Calculated properties

## MnAg₃Se₄ (#121), Re_Mn, 1-in-4 replacement
r²SCAN results
ΔE_sub: 0.49 eV

## anti-ReO3 Cu₃N, Hf_Cu, 1-in-24 replacement
BEEF-vdW results
remark: doubtful
ΔE_sub: 0.07 eV